With MACE-MPA-0 (machine-learned potential), we obtain for TaNi2Si2 [I4/mmm] (remark: without LO-TO splitting) a highest phonon wavenumber at q = 0 (without LO–TO splitting) of 532 1/cm. Calculations on MoN2 [P-6m2] (at 4 GPa) with r2SCAN meta-GGA yield a dilatation ΔV/V of -1.151 %. With PET-MAD-S 1.6 (machine-learned potential), we obtain for SrHfIrAl [F-43m] an isotropic shear modulus μ (Hill approximation) of 23.96 GPa, a Young's modulus (Voigt–Reuss–Hill average) of 67.29 GPa, an elastic stiffness constant C11 of 176.5 GPa, an elastic stiffness constant C12 of 87.46 GPa, an elastic stiffness constant C44 of 15.41 GPa and a ν (Hill average) of 0.404. With HSE06 hybrid DFT, we obtain for LaNi2As2 [I4/mmm] (remark: without LO-TO splitting) a highest phonon wavenumber at q = 0 (without LO–TO splitting) of 236 1/cm. With HISS, we obtain for CrTe2 [Pa-3] an electronic density of states near the Fermi level (within about 0.4 eV) of 0.293 states/eV per atom, a DOS spin polarization near E_F of 98.47 % and a highest spin moment of any atom of 4.122 μ_B. Calculations on ordered Cd0.5Zn0.5S [P63mc] with r2SCAN meta-GGA yield a cell parameter a of 3.967 angstrom, a cell parameter along the c axis of 13.14 angstrom, a mass density of 4.486 g/cm3, an average nearest-neighbor distance of 2.385 angstrom and a d_min(Cd–any atom) of 2.504 angstrom. With r2SCAN meta-GGA, we obtain for Sn3SiGe4 [Cm] (at 1.5 GPa) (remark: without LO-TO splitting) a highest phonon wavenumber at q = 0 (without LO–TO splitting) of 353 1/cm. With r2SCAN meta-GGA, we obtain for Ti3RhMn2 [P4/mmm] (remark: doubtful) a net spin moment of 0.1 μB/atom.